DFT results

Calculations on the complex formed by arsenic at the nitrogen position and magnesium at the gallium position in α-gallium nitride (charge 0, spin 1/2, about C3v symmetry, nucleus: N with 4 Ga at 1.94 to 1.96 Å, 3.32 Å from the atom with the most spin, mean of 3 alike) with r2SCAN on HSE06 geometries yield a ¹⁴N NQCC of 0.42 MHz and a spin density integrated over the atom's Voronoi cell of 0.049 electrons. With r2SCAN on HSE06 geometries, we obtain for rhenium at the aluminum position in 2H-aluminum nitride (charge +2, spin 1, about C3v symmetry, nucleus: N with 4 Al at 1.87 to 1.90 Å, 3.72 Å from the atom with the most spin, mean of 6 alike) a ¹⁴N NQCC of 0.05 MHz and a spin density integrated over the atom's Voronoi cell of 0.004 electrons.